InGaZnO4 [P2/m], Li on Zn's site next to Li on Zn's site, an ordered alloy | DFT-HSE06 (remark: the host may rearrange around Li_Zn–Li_Zn(+1); a lower state of Li_Zn–Li_Zn(+1) may be missing; shallow levels aren't counted) | most positive stable charge state: 1 e
C15 Laves phase BaPd2, (111) face, half a layer of Pd termination above Ba | DFT-r2SCAN | scalar surface stress ½ Tr f (positive if tensile): 2.0 N/m
MoO3 [Cmcm], (010) surface, ending in O over Mo | r²SCAN+rVV10 | outward relaxation of surface O atoms relative to the slab center: 0.01 angstrom
cubic quadruple perovskite BiMn7O12 | DFT-r2SCAN | magnetic moment per atom: 1.40 μB per atom